First-principles data

Crystal; Space group; Case; Method; Remark; Calculated electronic band gap [eV]; observed
Ba2FN2; C2/c; (010) surface plane, film 6.2 angstroms in thickness; HSE; -; 0.0; -
RbSrCl2Br; P4/mbm; (100) surface, 7.6 Å film; evGW0@r²SCAN; doubtful; 8.3; -
zinc telluride; P4_2/mnm; (100) surface plane, film 7.4 angstroms in thickness; vdW-DF2; -; 0.5; bulk ZnTe (F-43m): band gap 2.26 eV (bulk)
CSi7; I-42m; -; HSE; -; 1.0; -
Al2O7Si2; C2/m; -; HSE; -; 7.4; -
RuTi3; Immm; (010) surface plane, film 13.3 angstroms in thickness; HSE; -; 0.0; -
CoFe2Ni4Pt5; P1; -; r²SCAN; -; 0.0; -
ordered Ba2.5Sr0.5TaN3; Amm2; -; LAK; -; 0.9; -
Ca3Y; P4/nmm; (001) surface plane, film 21.5 angstroms in thickness; HSE; -; 0.0; -
O4Sn3Zn; Amm2; sheet, 1 monolayer; HISS; -; 3.8; -
SiTi2; P-62m; (10-10) surface plane, film 11.8 angstroms in thickness; HSE; -; 0.0; -
plumbous oxide; P6_3mc; sheet, layer count 2; HSE; -; 2.9; bulk PbO (tetragonal, P4/nmm): band gap 1.9 eV (indirect)
Os2Si2Y; I4/mmm; (100) surface plane, film 6.2 angstroms in thickness; HSE; -; 0.0; -
Fe3LaTa2; P4/mmm; (110) surface plane, film 6.4 angstroms in thickness; HISS; -; 0.0; -
CaMgP4Si2; I-4; (100) surface plane, film 6.3 angstroms in thickness; HSE; -; 0.4; -
F3Nb2O2; C2/c; (001) surface plane, film 8.1 angstroms in thickness; r²SCAN; -; 0.0; -
Cu3Pd3TiY; Pm; -; HSE12s; -; 0.0; -
Al4RuSc5; P4/mmm; (110) surface plane, film 9.3 angstroms in thickness; GGA-PBEsol; -; 0.0; -
Ti2As; Pnma; (001) surface, 16.3 Å film; HSE; -; 0.0; -
PPt6Y2; R-3m; -; HSE; -; 0.0; -
Nb3Ru4Cu; I4/mmm; (100) surface, 11.0 Å film; HISS; -; 0.0; -
GeHgRb2Se4; I-4; (100) surface plane, film 15.5 angstroms in thickness; HSE; -; 2.2; -
MoSi2-type AlAu2; -; -; vdW-DF; -; 0.0; AlAu2 (phase not stated): band gap 0 eV (metallic, no gap)
MnTa2F12; P-1; sheet, 2 layers; HSE; -; 5.4; -